Computed values

CaAu5 [F-43m] / DFT-r2SCAN / energy of formation -0.4 eV per atom
Zr2MoC3 [P-3m1] / DFT-r2SCAN / energy of formation -0.7 eV per atom
orthorhombic Al3B8 [Cmmm] / DFT-r2SCAN / energy of formation 0.0 eV per atom
trigonal Re3H [P-31m] / DFT-r2SCAN / energy of formation 0.0 eV per atom
monoclinic AgCuP4 [P2_1/c] / DFT-r2SCAN / energy of formation -0.1 eV per atom
orthorhombic LaSiAsP2 [Pna2_1] / DFT-r2SCAN / energy of formation -0.9 eV per atom
MoTc2C2 [P63/mmc] / DFT-r2SCAN / energy of formation 0.2 eV per atom
cubic ordered GaAs0.875P0.125 [F-43m] / DFT-r2SCAN / energy of formation -0.5 eV per atom